First-principles data

formula, symmetry, system, functional, mean surface energy γ [J/m^2], mean tensile surface stress averaged over in-plane directions [N/m]
Sr₃MgIrO₆, R3̄c, "(011̄2) face, top layer half a plane of O, then half a plane of O and SrMg and, on the other side, top layer half a plane of O, then half a plane of O, Sr, O, Ir, O, Sr, O, O and SrMg", r²SCAN, 1.26, 0.5
Sr₂CaMg, P4mm, "(101) face, top layer half a plane of Ca, then Sr and, on the other side, top layer half a plane of Ca, then Mg", r²SCAN, 0.52, 0.2
ScCu₄In, F4̄3m, "(100) face, top layer Sc, then 2 Cu and, on the other side, top layer 2 Cu, then In", r²SCAN, 1.74, 1.8
Ti6Pb2O, P-3m1, "(10-11) surface, ending in half a plane of Pb over Ti and, on the other side, ending in half a plane of Pb over 2 Ti", r²SCAN, 1.63, 1.5